Computed values

Hf diffusion within the Σ5 symmetric tilt grain boundary with (310) boundary plane and [001] tilt axis in fcc Rh by RPBE (remark: the same calculation in r2SCAN missed its lab check) -> migration energy of the Hf–vacancy pair on Rh sites along [001] 1.27 eV, migration energy of the Hf–vacancy pair on Rh sites along [1-30] 1.42 eV, diffusion barrier of the Hf interstitial or interstitialcy along [001] 1.34 eV